Calculated properties

[MACE-MPA-0 (machine-learned potential)] Au2CuLa4Ge in Pmm2, no. 25: transverse speed of sound in a polycrystal = 1.283 km/s, elastic Debye temperature = 142.8 K
[PBEsol] CdGeTeO6 in P312, no. 149: static permittivity = 11.3